DFT results

Calculations on an O atom (bonded to 2 In and 2 Zn; 3.36 Å from the defect) at interstitial H (charge -1; as a hydroxyl; nearest metals Zn at 2.4 Å, Zn at 2.4 Å, Zn at 2.7 Å, Zn at 2.7 Å and Zn at 3.0 Å) in a-InZnO (In:Zn = 1:5) with LAK on r²SCAN geometries (remark: such values missed their lab check; a learned potential made the glass; it may ionize in a larger cell; metals trap two of the electrons, and in HSE06 such forms are almost never as stable as charge +1; includes a lasting rearrangement of the glass) yield a quadrupole coupling C_Q of ¹⁷O of 1.50 MHz.
Calculations on an O atom (bonded to 1 In, 1 Ga and 2 Zn; 3.31 Å from the defect) at an O vacancy holding two H (charge 0; as two H on metals; the missing O was bonded to 3 In and 1 Ga; nearest metals Ga at 1.9 Å, In at 2.3 Å, In at 2.4 Å, In at 2.8 Å and Zn at 3.3 Å) in amorphous InGaZnO4 of low density (5.53 g/cm³) with LAK on r²SCAN geometries (remark: such values missed their lab check; a learned potential made the glass; includes a lasting rearrangement of the glass) yield a quadrupole coupling C_Q of ¹⁷O of 3.30 MHz.
Calculations on an O atom (bonded to 1 In and 3 Zn; 3.43 Å from the defect) at interstitial H (charge -1; as a hydroxyl; nearest metals Zn at 2.4 Å, Zn at 2.4 Å, In at 2.6 Å, In at 2.7 Å and Zn at 2.7 Å) in a-InZnO (In:Zn = 1:2) with DFT-r2SCAN (remark: such values missed their lab check; a learned potential made the glass; it may ionize in a larger cell; metals trap two of the electrons, and in HSE06 such forms are almost never as stable as charge +1; includes a lasting rearrangement of the glass) yield a quadrupole coupling C_Q of ¹⁷O of 2.09 MHz and a field-gradient asymmetry η of 0.73.
With DFT-r2SCAN, we obtain for an O atom (bonded to 1 In and 3 Zn; to 2 In and 2 Zn without the defect; 3.02 Å from the defect) at an O vacancy (charge +2; the missing O was bonded to 1 Ga and 3 Zn; nearest metals Zn at 2.3 Å, Zn at 2.4 Å, Zn at 2.6 Å, Ga at 3.0 Å and Zn at 3.4 Å) in a-InGaZnO (In:Ga:Zn = 2:1:3) (remark: such values missed their lab check; a learned potential made the glass) a quadrupole coupling C_Q of ¹⁷O of 2.23 MHz and a field-gradient asymmetry η of 0.11.
Calculations on an O atom (bonded to 2 In, 1 Ga and 1 Zn; 3.44 Å from the defect) at interstitial H (charge -1; as H on metal; nearest metals In at 1.8 Å, Zn at 2.0 Å, In at 2.6 Å, Ga at 3.0 Å and Ga at 3.2 Å) in a-InGaZnO (In:Ga:Zn = 4:1:1) with HSE06 on r²SCAN geometries (remark: such values missed their lab check; a learned potential made the glass; usually not the lowest form at this charge) yield a quadrupole coupling C_Q of ¹⁷O of 3.76 MHz.
With HSE06 on r²SCAN geometries, we obtain for an O atom (bonded to 1 In and 3 Zn at 1.92 to 2.14 Å) in a-InGaZnO (In:Ga:Zn = 1:3:6) (defect-free quenched configuration #7) (remark: such values missed their lab check; a learned potential made the glass) a quadrupole coupling C_Q of ¹⁷O of 3.42 MHz.
With LAK on r²SCAN geometries, we obtain for an O atom (bonded to 2 Ga and 1 Zn; 3.21 Å from the defect) at an O vacancy holding one H (charge -1; as H on metal; the missing O was bonded to 2 Ga and 2 Zn; nearest metals Ga at 1.1 Å, Ga at 1.7 Å, Zn at 2.3 Å, Zn at 2.4 Å and Zn at 3.5 Å) in amorphous Ga-Zn oxide (Ga:Zn = 1:1) (remark: such values missed their lab check; a learned potential made the glass; metals trap two of the electrons) a quadrupole coupling C_Q of ¹⁷O of 5.22 MHz.
With LAK on r²SCAN geometries, we obtain for an O atom (bonded to 3 Ga; 3.05 Å from the defect) at an O vacancy (charge 0; the missing O was bonded to 3 Ga; nearest metals Ga at 1.6 Å, Ga at 1.7 Å, Ga at 2.3 Å, Ga at 3.2 Å and Ga at 3.3 Å) in a-GaZnO (Ga:Zn = 5:1) (remark: such values missed their lab check; a learned potential made the glass; includes a lasting rearrangement of the glass) a quadrupole coupling C_Q of ¹⁷O of 5.75 MHz.
Calculations on an O atom (bonded to 3 Ga; to 2 Ga and 1 Zn without the defect; 2.73 Å from the defect) at interstitial H (charge -1; as H on metal; nearest metals Ga at 1.8 Å, In at 1.9 Å, Ga at 2.2 Å, Ga at 3.2 Å and Ga at 3.3 Å) in amorphous In-Ga-Zn oxide (In:Ga:Zn = 1:4:1) with HSE06 on r²SCAN geometries (remark: such values missed their lab check; a learned potential made the glass; usually not the lowest form at this charge; includes a lasting rearrangement of the glass) yield a quadrupole coupling C_Q of ¹⁷O of 5.50 MHz.
Calculations on an O atom (bonded to 1 Ga and 2 Zn; 2.77 Å from the defect) at an O vacancy (charge 0; the missing O was bonded to 1 In, 1 Ga and 1 Zn; nearest metals Ga at 1.7 Å, Zn at 1.7 Å, In at 2.9 Å, Ga at 3.1 Å and Ga at 3.2 Å) in amorphous In-Ga-Zn oxide (In:Ga:Zn = 1:2:1) with DFT-r2SCAN (remark: such values missed their lab check; a learned potential made the glass; includes a lasting rearrangement of the glass) yield a quadrupole coupling C_Q of ¹⁷O of 4.56 MHz and a field-gradient asymmetry η of 0.52.
Calculations on an O atom (bonded to 4 In; 3.66 Å from the defect) at an O vacancy holding two H (charge +2; as one H on metal and a hydroxyl; the missing O was bonded to 3 In and 1 Ga; nearest metals In at 2.1 Å, Ga at 2.2 Å, In at 2.2 Å, In at 2.5 Å and In at 3.4 Å) in a-InGaO (In:Ga = 3:1) with DFT-r2SCAN (remark: such values missed their lab check; a learned potential made the glass) yield a quadrupole coupling C_Q of ¹⁷O of -1.94 MHz and a field-gradient asymmetry η of 0.52.
Calculations on an O atom (bonded to 2 Ga and 1 Zn; to 3 Ga without the defect; 2.49 Å from the defect) at interstitial H (charge -1; as a hydroxyl; nearest metals Zn at 2.3 Å, Ga at 2.4 Å, Zn at 2.9 Å, Ga at 2.9 Å and Ga at 3.1 Å) in a-GaZnO (Ga:Zn = 2:1) with DFT-r2SCAN (remark: such values missed their lab check; a learned potential made the glass; metals trap two of the electrons; includes a lasting rearrangement of the glass; the sign means little, as η is near 1) yield a quadrupole coupling C_Q of ¹⁷O of -4.27 MHz and a field-gradient asymmetry η of 0.95.
Calculations on an O atom (bonded to 4 In; 2.55 Å from the defect) at interstitial H (charge -1; as H on metal; nearest metals Zn at 1.7 Å, In at 1.9 Å, In at 2.2 Å, In at 2.8 Å and In at 3.2 Å) in a-InGaZnO (In:Ga:Zn = 3:1:2) with HSE06 on r²SCAN geometries (remark: such values missed their lab check; a learned potential made the glass; usually not the lowest form at this charge; the sign means little, as η is near 1) yield a quadrupole coupling C_Q of ¹⁷O of -1.28 MHz.
Calculations on an O atom (bonded to 2 In and 1 Zn; to 3 In and 1 Zn without the defect; 3.99 Å from the defect) at an O vacancy (charge +2; the missing O was bonded to 3 In and 1 Zn; nearest metals Zn at 1.8 Å, In at 2.5 Å, In at 2.7 Å, In at 2.7 Å and Zn at 3.0 Å) in a-InZnO (In:Zn = 1:1) with HSE06 on r²SCAN geometries (remark: such values missed their lab check; a learned potential made the glass; includes a lasting rearrangement of the glass) yield a quadrupole coupling C_Q of ¹⁷O of 5.44 MHz.
With DFT-r2SCAN, we obtain for an O atom (bonded to 3 In and 1 Zn; 2.65 Å from the defect) at an O vacancy with one H 3.4 Å away (charge -1; as H on metal; the missing O was bonded to 2 In, 1 Ga and 1 Zn; the metals nearest to the vacant site are In at 1.5 Å, In at 1.8 Å, In at 2.6 Å, In at 2.8 Å and Ga at 3.4 Å) in a-InGaZnO (In:Ga:Zn = 2:3:1) (remark: such values missed their lab check; a learned potential made the glass; metals trap two of the electrons, and in HSE06 such forms are almost never as stable as charge +1) a quadrupole coupling C_Q of ¹⁷O of -3.24 MHz and a field-gradient asymmetry η of 0.71.
Calculations on an O atom (bonded to 3 In; to 4 In without the defect; 2.44 Å from the defect) at an O vacancy (charge +2; the missing O was bonded to 3 In; nearest metals In at 1.8 Å, In at 2.4 Å, In at 2.5 Å, In at 3.2 Å and In at 3.3 Å) in a-InGaZnO (In:Ga:Zn = 10:1:1) with LAK on r²SCAN geometries (remark: such values missed their lab check; a learned potential made the glass) yield a quadrupole coupling C_Q of ¹⁷O of 4.37 MHz.
Calculations on an O atom (bonded to 2 In and 2 Zn; 3.70 Å from the defect) at an O vacancy (charge +2; the missing O was bonded to 2 In and 2 Zn; nearest metals In at 2.1 Å, Zn at 2.4 Å, In at 2.5 Å, Zn at 2.7 Å and Zn at 2.9 Å) in a-InGaZnO (In:Ga:Zn = 5:1:3) with DFT-r2SCAN (remark: such values missed their lab check; a learned potential made the glass; includes a lasting rearrangement of the glass) yield a quadrupole coupling C_Q of ¹⁷O of 1.58 MHz and a field-gradient asymmetry η of 0.22.
With DFT-r2SCAN, we obtain for an O atom (bonded to 3 In and 1 Ga at 1.88 to 2.33 Å) in a-InGaO (In:Ga = 2:1) (defect-free quenched configuration #5) (remark: such values missed their lab check; a learned potential made the glass) a quadrupole coupling C_Q of ¹⁷O of 2.18 MHz and a field-gradient asymmetry η of 0.40.
With HSE06 on r²SCAN geometries, we obtain for an O atom (bonded to 1 In and 2 Zn; 3.03 Å from the defect) at an O vacancy holding one H (charge -1; as H on metal; the missing O was bonded to 1 In, 1 Ga and 2 Zn; nearest metals Ga at 1.9 Å, Zn at 2.1 Å, In at 2.4 Å, Zn at 2.6 Å and In at 3.3 Å) in a-InGaZnO (In:Ga:Zn = 1:1:4) (remark: such values missed their lab check; a learned potential made the glass; it may ionize in a larger cell; metals trap two of the electrons, and in HSE06 such forms are almost never as stable as charge +1) a quadrupole coupling C_Q of ¹⁷O of 5.84 MHz.
Calculations on an O atom (bonded to 4 In; 3.89 Å from the defect) at an O vacancy (charge +2; the missing O was bonded to 4 In; nearest metals In at 2.2 Å, In at 2.4 Å, In at 2.5 Å, In at 2.8 Å and Zn at 3.3 Å) in a-InGaZnO (In:Ga:Zn = 3:1:1) with LAK on r²SCAN geometries (remark: such values missed their lab check; a learned potential made the glass; includes a lasting rearrangement of the glass) yield a quadrupole coupling C_Q of ¹⁷O of -2.47 MHz.
With DFT-r2SCAN, we obtain for an O atom (bonded to 1 Ga and 3 Zn; 2.78 Å from the defect) (the lower in coupling of 2 such) at an O vacancy holding one H (charge -1; as H on metal; the missing O was bonded to 2 Ga and 1 Zn; nearest metals Ga at 1.6 Å, Zn at 2.0 Å, Ga at 2.9 Å, Zn at 3.0 Å and Zn at 3.3 Å) in amorphous Ga-Zn oxide (Ga:Zn = 1:5) (remark: such values missed their lab check; a learned potential made the glass; metals trap two of the electrons, and in HSE06 such forms are almost never as stable as charge +1) a quadrupole coupling C_Q of ¹⁷O of -3.49 MHz and a field-gradient asymmetry η of 0.23.
Calculations on an O atom (bonded to 2 In and 2 Zn; 2.95 Å from the defect) at an O vacancy (charge +2; the missing O was bonded to 4 In and 1 Zn; nearest metals Zn at 2.3 Å, In at 2.4 Å, In at 2.4 Å, In at 2.5 Å and In at 2.8 Å) in a-InZnO (In:Zn = 2:1) with DFT-r2SCAN (remark: such values missed their lab check; a learned potential made the glass; includes a lasting rearrangement of the glass; the sign means little, as η is near 1) yield a quadrupole coupling C_Q of ¹⁷O of -2.10 MHz and a field-gradient asymmetry η of 0.98.
Calculations on an O atom (bonded to 1 In and 2 Ga; 3.86 Å from the defect) at an O vacancy with one H 3.2 Å away (charge -1; as H on metal; the missing O was bonded to 1 In and 2 Ga; the metals nearest to the vacant site are In at 1.7 Å, Ga at 1.7 Å, Ga at 2.2 Å, Ga at 2.6 Å and Ga at 3.5 Å) in a-InGaO (In:Ga = 1:1) with DFT-r2SCAN (remark: such values missed their lab check; a learned potential made the glass; metals trap two of the electrons, and in HSE06 such forms are almost never as stable as charge +1; includes a lasting rearrangement of the glass) yield a quadrupole coupling C_Q of ¹⁷O of 3.14 MHz and a field-gradient asymmetry η of 0.56.
With LAK on r²SCAN geometries, we obtain for an O atom (bonded to 2 In and 2 Zn; 2.85 Å from the defect) at interstitial H (charge -1; as H on metal; nearest metals In at 1.9 Å, In at 1.9 Å, In at 3.2 Å, In at 3.2 Å and In at 3.5 Å) in a-InZnO (In:Zn = 5:1) (remark: such values missed their lab check; a learned potential made the glass; usually not the lowest form at this charge; includes a lasting rearrangement of the glass) a quadrupole coupling C_Q of ¹⁷O of 1.64 MHz.
Calculations on an O atom (bonded to 4 Zn; 3.92 Å from the defect) at interstitial H (charge +1; as a hydroxyl; nearest metals Zn at 2.3 Å, Zn at 2.4 Å, In at 2.6 Å, In at 2.8 Å and In at 2.9 Å) in a-InZnO (In:Zn = 1:3) with HSE06 on r²SCAN geometries (remark: such values missed their lab check; a learned potential made the glass) yield a quadrupole coupling C_Q of ¹⁷O of -2.18 MHz.
Calculations on an O atom (bonded to 3 In; 3.28 Å from the defect) at interstitial H (charge +1; as a hydroxyl; nearest metals In at 2.6 Å, In at 2.7 Å, In at 2.7 Å, In at 2.9 Å and In at 2.9 Å) in glassy In2O3 with LAK on r²SCAN geometries (remark: such values missed their lab check; a learned potential made the glass) yield a quadrupole coupling C_Q of ¹⁷O of 2.09 MHz.
With LAK on r²SCAN geometries, we obtain for an O atom (bonded to 3 Ga; 3.74 Å from the defect) at an O vacancy (charge +2; the missing O was bonded to 4 Ga; nearest metals Ga at 2.1 Å, Ga at 2.1 Å, Ga at 2.3 Å, Ga at 2.4 Å and Ga at 3.1 Å) in glassy Ga2O3 (remark: such values missed their lab check; a learned potential made the glass) a quadrupole coupling C_Q of ¹⁷O of 5.64 MHz.
With DFT-r2SCAN, we obtain for an O atom (bonded to 3 In; 2.94 Å from the defect) at an O vacancy holding two H (charge +2; as one H on metal and a hydroxyl; the missing O was bonded to 2 In and 2 Ga; nearest metals Ga at 1.7 Å, In at 2.3 Å, In at 2.4 Å, Ga at 2.6 Å and In at 3.5 Å) in amorphous In-Ga-Zn oxide (In:Ga:Zn = 3:2:1) (remark: such values missed their lab check; a learned potential made the glass) a quadrupole coupling C_Q of ¹⁷O of 5.77 MHz and a field-gradient asymmetry η of 0.33.
With DFT-r2SCAN, we obtain for an O atom (bonded to 1 Ga and 3 Zn at 1.87 to 2.10 Å) in a-GaZnO (Ga:Zn = 1:2) (defect-free quenched configuration #7) (remark: such values missed their lab check; a learned potential made the glass) a quadrupole coupling C_Q of ¹⁷O of -2.65 MHz and a field-gradient asymmetry η of 0.51.
With HSE06 on r²SCAN geometries, we obtain for an O atom (bonded to 1 In and 2 Ga; 2.78 Å from the defect) at interstitial H (charge +1; as a hydroxyl; nearest metals Ga at 2.4 Å, Ga at 2.5 Å, In at 2.5 Å, Ga at 2.6 Å and In at 2.8 Å) in amorphous In-Ga oxide (In:Ga = 1:2) (remark: such values missed their lab check; a learned potential made the glass) a quadrupole coupling C_Q of ¹⁷O of 6.09 MHz.
Calculations on an O atom (bonded to 1 In, 1 Ga and 1 Zn; 3.18 Å from the defect) at an O vacancy holding two H (charge +2; as one H on metal and a hydroxyl; the missing O was bonded to 1 Ga and 2 Zn; nearest metals Ga at 1.9 Å, Zn at 2.0 Å, Zn at 2.5 Å, Ga at 3.3 Å and Zn at 3.4 Å) in a-InGaZnO (In:Ga:Zn = 1:1:2) with HSE06 on r²SCAN geometries (remark: such values missed their lab check; a learned potential made the glass) yield a quadrupole coupling C_Q of ¹⁷O of 6.11 MHz.
With HSE06 on r²SCAN geometries, we obtain for an O atom (bonded to 1 In, 1 Ga and 2 Zn at 1.87 to 2.24 Å) in amorphous In-Ga-Zn oxide (In:Ga:Zn = 1:3:2) (defect-free, quenched sample 8) (remark: such values missed their lab check; a learned potential made the glass) a quadrupole coupling C_Q of ¹⁷O of -1.46 MHz.